Simulation summary

1. (010)-oriented Cu2O3 surface (No. 43), 11.9 Å thick film: HISS VBM depth below vacuum 8.5 eV
2. MnPt2Al4 (No. 166): r2SCAN meta-GGA average DOS within approximately ±0.4 eV of the Fermi level 0.320 states/eV per atom, spin polarization ratio near the Fermi energy 2.55 %, maximum local spin moment 3.662 μB
3. Ga4Al4Te3Se5 (P3m1), neutral Te vacancy (site 2 of 3), 48-atom cell, from the pure elements: MS0 (remark: doubtful: it includes the strain energy of another functional's geometry) ΔE_f 1.8 eV
4. AuCu4Sn (No. 216), indium dopant on a tin site, 1 out of 4: r2SCAN meta-GGA average DOS within approximately ±0.4 eV of the Fermi level 0.357 states/eV per atom
5. Sc6RuGa2 (P-62m), (10-10) surface, 19.8 Å film: PET-OMat-S (machine-learned potential) E_surf 1.1 J/m²
6. Zr4MoIn3 (No. 123): PBEsol+DMFT maximum long-time d-shell magnetic moment in the paramagnetic phase 0.105 μB, largest instantaneous d-electron local moment 1.690 μB
7. HfPdIn (P-62m), (10-10) surface, 19.7 Å film: GGA-PBEsol E_surf 1.9 J/m²
8. ZrCoBC (P4/nmm), (100) surface, 8.4 Å film: GGA-PBEsol E_surf 3.1 J/m²